Calculated properties

freestanding (100)-oriented cubic Fm-3m HfO2 thin film with a thickness of 5 cation layers, pristine surface, fixed symmetry by r2SCAN+rVV10 (remark: not checked against measurements; keeps its phase only while its symmetry is held) -> eff. coordination no., cation layer 1 from the surface, avg. of both faces 5.1, eff. coordination no., cation layer 2 from the surface, avg. of both faces 7.2, eff. coordination no., cation layer 3 from the surface, avg. of both faces 7.8